Simulation summary

With r2SCAN+rVV10, we obtain for the reaction GeH3(g) + H* → GeH4(g) (abstraction by a radical) at a surface Si atom on H-covered Si(111) (1.15 nm² cell) a TS distance between the Ge and H atoms that become bonded of 2.21 Å, a transition-state interatomic distance of the Si–H bond broken in the reaction of 1.56 Å and a lower limit of the transition-state imaginary frequency of 52 cm-1.